Sc3Si5/In2AsP(110) / r²SCAN / interfacial energy γ: 0.153 J m⁻²
Mo0.75W0.25S2 on WSe2 / HSE06 with r2SCAN's spin-orbit shift / calculated energy gap of the bottom layer: 1.72 eV / calculated energy gap of the top layer: 2.06 eV
Fm-3m Al(110) on F-43m ZnS(110) / r2SCAN+rVV10 with HSE06 band edges (remark: this method failed a lab check: a barrier's change between two metals on one substrate) / n-type Schottky barrier height: 1.20 eV / p-type Schottky barrier height: 2.21 eV [expt.: Al on ZnS: Schottky barrier for electrons 0.8 eV (300 K, n-type)]
cubic SrTiO3(110) grown on cubic CeO2(110) / r2SCAN+rVV10 / ideal work of separation: 1.27 J m⁻² / smallest cross-interface atomic separation: 2.28 angstrom / interface dipole: 1.38 eV
I-42d CuAlS2(110) on Pm-3m BaSnO3(110) / r2SCAN+rVV10 with HSE06 band edges / valence band offset of the film with respect to the substrate: 2.27 eV / conduction band offset of the film with respect to the substrate: 2.82 eV
cubic Ti2C(100) grown on hcp Os(10-10) / r2SCAN+rVV10 / ideal work of separation: 4.71 J m⁻² / smallest cross-interface atomic separation: 2.06 angstrom / interfacial contact potential: -1.20 eV
trigonal Co2AlSi2(11-20) grown on cubic TiN(100) / r2SCAN+rVV10 / ideal work of separation: 1.74 J m⁻² / smallest cross-interface atomic separation: 1.93 angstrom / interfacial contact potential: 2.18 eV
AlCo on top of a-SiO2 / r²SCAN (remark: a learned potential made the glass) / effective work function (EWF): 4.09 eV / separated-electrode WF: 4.19 eV / unrelaxed W_ad: 0.539 J m⁻²
fcc Ag(100) grown on pyrite-type RuTe2(100) / r2SCAN+rVV10 (remark: this method failed a lab check: work of separation) / ideal work of separation: 1.21 J m⁻²
Pnma TiSi(210) on P42/mnm MoO2(001) / r2SCAN+rVV10 / ideal work of separation: 2.68 J m⁻² / smallest cross-interface atomic separation: 1.74 angstrom / interfacial contact potential: 0.179 eV
bcc Na(110) grown on cubic Mo3Si(110) / r2SCAN+rVV10 / ideal work of separation: 1.43 J m⁻² / smallest cross-interface atomic separation: 3.07 angstrom / interfacial contact potential: -1.03 eV
monoclinic ScAl3N4(010) [wurtzite (11-20)]/hexagonal WSe2(0001) interface / r2SCAN+rVV10 with HSE06 band edges / valence band offset of the film with respect to the substrate: -1.01 eV / conduction band offset of the film with respect to the substrate: 2.61 eV
β-(AlxGa1−x)2O3 (x = 0.625)–β-Ga2O3 heterointerface, pseudomorphic on β-Al0.5Ga1.5O3(001) / a dielectric-dependent hybrid + SOC (remark: this method failed a lab check: barrier for holes) / valence band offset of the first layer with respect to the second layer: -0.205 eV
GaAs1−xSbx (x = 0.6875)–InxGa1−xAs (x = 0.5625) heterointerface, pseudomorphic on InP(001) / HSE06 + SOC / conduction band offset of the second layer with respect to the first layer: -0.605 eV / valence band offset of the first layer with respect to the second layer: 0.554 eV / calculated energy gap of the first layer: 0.652 eV / calculated energy gap of the second layer: 0.601 eV
AlNb on top of a-HfO2 / r²SCAN (remark: a learned potential made the glass; this method failed a lab check: effective work function on HfO₂) / effective work function (EWF): 3.64 eV
TiSi2-type RuAl2(111) grown on hexagonal MoSe2(0001) / r2SCAN+rVV10 / ideal work of separation: 0.711 J m⁻² / smallest cross-interface atomic separation: 2.49 angstrom / interface dipole: -0.145 eV